compound & symmetry & method & compression modulus [GPa] \\
\hline
InGa2Sb3 & Cc & r2SCAN+rVV10 & 52 \\